DFT results

crystal  symmetry  system  method  ionization potential [eV]
K3GdAs2S8  C2/c  (110) surface, ending in K over As, from the bulk band edges  r2SCAN+rVV10  5.76
Ba2Ag2CoO2Se2  I4/mmm  (001) slab, a half layer of Ag termination above Se, from the bulk band edges  r2SCAN  5.23